Simulation summary

| Crystal | System | Method | Remark | Excess s-electron population in the atomic sphere over that of the same atom in the absence of the defect |
|---|---|---|---|---|
| InGaZnO₄ quenched into the amorphous state at 270 K ps⁻¹ | Zn atom (with a share of the trapped electrons; neighbours O at 1.93, 1.95 and 2.01 Å; nearest metal Zn at 2.62 Å; 4.1 Å from the defect) at interstitial H (charge -1; as a hydroxyl; nearest metals Zn at 2.5 Å, Ga at 2.6 Å, Zn at 2.6 Å, Ga at 2.8 Å and In at 2.8 Å) | r2SCAN | a learned potential made the glass; it may ionize in a larger cell; metals trap two of the electrons, and in HSE06 such forms are almost never as stable as charge +1 | 0.05 |